compound & symmetry & case & theory & remark & surface energy γ [J/m²] \\
\hline
willemite (O4SiZn2) & - & (01-12) facet & DFT-PBEsol & - & 1.2 \\
(102)-oriented CdSe4Zn3 surface & P2_1, #4 & - & r2SCAN+rVV10 & perhaps lowered by a distortion & 0.5 \\
YMnCo4 & F-43m & (211) surface & DFT (r2SCAN) & - & 2.0 \\
Zr3GaN & Pm-3m & (110) surface & DFT (r2SCAN) & - & 1.6 \\
(110)-oriented Ca2O4Sn surface & Pbca, #61 & - & DFT (r2SCAN) & - & 1.2 \\
(191)-oriented Au2In2Pd5 surface & Cmcm, #63 & - & DFT (r2SCAN) & - & 1.2 \\
(111)-oriented AlB12LiMg2Y2 surface & Pmc2_1, #26 & - & DFT (r2SCAN) & - & 2.1 \\
(210)-oriented Al2N4SnZn surface & Pc, #7 & - & DFT (r2SCAN) & may be polar & 2.0 \\